Calculated properties

According to LAK, Li1 Pd1 Pt3 [P2/m] (remark: doubtful: it includes the strain energy of another functional's geometry) has a mixing enthalpy with respect to R-3m Pt3Pd2 and R-3m Pt3Li2 of -47.26 meV atom⁻¹.